Simulation summary

chlorine interstitial in melt-quenched amorphous InGaZnO4 (3 K/ps) (average over sites, Fermi energy at the conduction band bottom, with respect to ½Cl2) was studied in HISS (remark: a learned potential made the glass; not checked against measurements), where its charged-state formation energy (q = -1) equals -1.05 eV.

A vanadium dopant on a Si site in α-quartz silica (charge -1, spin 1, about C2 symmetry, nucleus: V with 4 O at 1.86 Å, part of the defect and with the most spin) was studied in DFT-HSE06 (remark: not checked against measurements), where its CQ(⁵¹V) equals -0.43 MHz and its η_EFG equals 0.31.